W2B (I4/mcm), Mo substituting for W, under -2% of biaxial strain in the (001) plane, 1 in 16 by rSCAN → average DOS within approximately ±0.4 eV of the Fermi level 0.516 states/eV per atom
SiSeS, nanosheet by DFT (PBE) → theoretical VBM–CBM gap 2.97 eV
ordered Zr₀.₅Ti₀.₅Si₂ (No. 22), hafnium incorporated on the zirconium sublattice (Hf_Zr), 1 in 6 by DFT (PBE) → average DOS within approximately ±0.4 eV of the Fermi level 0.360 states/eV per atom
InTlGeCl₃I₃ (No. 160) by DFT (PBE) → theoretical VBM–CBM gap 0.21 eV
SiO₂ (silica) (No. 5), neutral silicon self-interstitial (Siᵢ), 24-atom cell by HSE06@PBE → theoretical widest band gap in the vicinity of the Fermi level 4.049 eV, theoretical HOMO-LUMO gap 4.049 eV [expt.: undoped SiO2 (phase not stated): band gap 9.0 eV (300 K)]
ordered Sc₀.₁₂₅Ga₀.₁₂₅Al₀.₇₅N (No. 12), neutral aluminum vacancy (V_Al) (site 2 of 3), 48-atom cell by revTPSS (remark: doubtful: the moment doesn't fit the electron count, so bands are partly filled on this k-mesh) → net magnetic moment of the simulation cell (spin only) 1.335 μ_B, maximum spin magnetic moment on a single atom 0.181 μ_B
WGeSi (I4mm), (110) surface, 11.5 Å film by DFT (PBE) (remark: doubtful: it includes the strain energy of another functional's geometry) → γ_surf 1.96 J m-2
Al₃YN₄ (No. 12) by MACE-MPA-0 (machine-learned potential) → V/N 10.6 Å^3/atom
GeSiN2O (P21), S substituting for N (next to 1 Ge and 2 Si), 25% S by DFT (PBEsol) → lattice constant a 5.595 Å, b-axis lattice constant 5.249 Å, cell parameter along the c axis 5.520 Å, average distance from the impurity site to the 3 nearest atoms 2.249 Å, change in average atomic volume 10.00 %
monoclinic aluminum niobate (No. 12), (001)-oriented surface, 12.4 Å film by DFT (PBE) → CBM depth below vacuum 3.57 eV
ordered Sc₀.₈Al₀.₂N (No. 71), (010)-oriented surface, 6.7 Å film by PET-OMAD-S (machine-learned potential) → γ_surf 1.25 J m-2
BiSnSbTe₄ (No. 160), nanosheet, 1 layer by optB88-vdW (remark: doubtful: it includes the strain energy of another functional's geometry) → cleavage energy E_cl 0.36 J m-2